Calculated properties

half-monolayer (2×1) phase of O in triply coordinated sites on Mo(110), surface Mo atom (bonded to 2 O and 10 Mo, and to C of the adsorbate; 1.1 Å below the adsorbate-free surface's top heavy atom) beside reacted AlMe2Cl (split into CH3AlCl (on Mo and O) and CH3 (on Mo)), coverage 0.89 per nm² by PBEsol ΔSCF on r2SCAN+rVV10 geometries (remark: its lab check passed, but had no case like this; other products may be lower) → EB(Mo 3d5/2) (EF = 0, calibrated to one experimental line) 228.31 eV, Mo 3d5/2 binding energy shift relative to the substrate peak 0.41 eV
amorphous Al2O3 between Mo(110) electrodes, Mo atom (bonded to 14 Mo at 2.71 to 3.17 Å; 4.4 Å into the electrode from the electrode's outer plane) in a stack by LAK ΔSCF on r2SCAN geometries (remark: atoms' shifts narrowly missed their lab check; one small model of the interface; the stack has a lower, rebuilt form) → EB(Mo 3d5/2) relative to EF, calibrated to one measured peak 228.13 eV, Mo 3d binding energy shift relative to the average peak position in the electrode interior 0.00 eV
pristine Al(111), Mo atom (in F5Mo; bonded to 5 F, and to Al of the surface) of the adsorbed product of the step MoF6 → MoF5* + F*, coverage 0.91 per nm² by PBEsol ΔSCF on r2SCAN+rVV10 geometries (remark: its lab check passed, but had no case like this; its calibration, in a metal, may not carry over; the product may have lower forms; about the mean of a spin-split line; less sure for a transition metal in a compound) → EB(Mo 3d5/2) (EF = 0, calibrated to one experimental line) 228.82 eV
pristine Co(0001), Mo atom (in Cl4Mo; bonded to 4 Cl, and to 5 Co of the surface) of reacted MoCl5 (split into Cl4Mo (on Co) and Cl (on Co)), coverage 1.19 per nm² by RPBE ΔSCF on r2SCAN+rVV10 geometries (remark: its lab check passed, but had no case like this; its calibration, in a metal, may not carry over; other products may be lower; about the mean of a spin-split line; less sure for a transition metal in a compound) → EB(Mo 3d5/2) (EF = 0, calibrated to one experimental line) 228.04 eV